N4 Ta1 Zr3 in R-3m, rhombohedral, neutral zirconium-site vacancy (V_Zr) (site 1 of 2), cell size N_atoms = 32; r²SCAN+SOC; average DOS within approximately ±0.4 eV of the Fermi level: 0.269 states/eV per atom